## YAgSe2 [No. 19], (001) surface plane, Se termination above YAg, Se and Se
r²SCAN results
isotropic surface stress f (tensile positive): 0.6 N/m

## Ta10Ga6C [No. 162], (10-11) surface plane, Ta termination above TaGa
r²SCAN results
isotropic surface stress f (tensile positive): 2.1 N/m

## La3Cu [No. 63], (001) surface plane, La termination above LaCu
r²SCAN results
isotropic surface stress f (tensile positive): -0.3 N/m

## ErCoSi [Pnma], (100) surface, ending in Er over Co
r²SCAN results
isotropic surface stress f (tensile positive): 2.0 N/m

## CsUVO6 [No. 14], (100) surface plane, Cs termination above O
r²SCAN results
isotropic surface stress f (tensile positive): -0.5 N/m

## SrSn(PO4)2 [No. 15], (100) surface plane, half a layer of Sr termination above O
r²SCAN results
isotropic surface stress f (tensile positive): -0.8 N/m

## Nb3VSe6 [P6322], (0001) surface, ending in half a plane of V over 3 Se
r²SCAN results
isotropic surface stress f (tensile positive): 0.2 N/m

## Dy2Cu(SO4)2(TeO3)2 [No. 2], (010) surface plane, O termination above O and Te
r²SCAN results
remark: 4f levels left out
isotropic surface stress f (tensile positive): 0.1 N/m

## CH3O3PPb [R-3], (11-20) surface, ending in H over half a plane of H and C
r2SCAN+rVV10 results
isotropic surface stress f (tensile positive): 0.1 N/m

## Zr2TiN [No. 71], (101) surface plane, Zr termination above TiN
r²SCAN results
isotropic surface stress f (tensile positive): 1.3 N/m

## La6Si7Br3 [No. 59], (011) surface plane, Br termination above Si
r²SCAN results
isotropic surface stress f (tensile positive): 0.1 N/m

## TaW7 [No. 229], (100) surface plane, half a layer of W termination above TaW3
r²SCAN results
isotropic surface stress f (tensile positive): 3.3 N/m

## AlTi3N2 MAX phase, (10-10) surface plane, 0.5 Al (out of AlTi) termination above Ti (out of TiN), N (out of TiN), Al0.5Ti (out of AlTi) and TiN
r²SCAN results
isotropic surface stress f (tensile positive): 1.7 N/m

## TaRu [P4/mmm], (101) surface, ending in TaRu over TaRu
r²SCAN results
isotropic surface stress f (tensile positive): 3.3 N/m

## Sc5Te4 [No. 87], (110) surface plane, Te termination above Sc
r2SCAN+rVV10 results
isotropic surface stress f (tensile positive): -0.3 N/m

## BaAg2Te2 [No. 62], (210) surface plane, 2 Ag termination above Ba
r2SCAN+rVV10 results
isotropic surface stress f (tensile positive): 0.3 N/m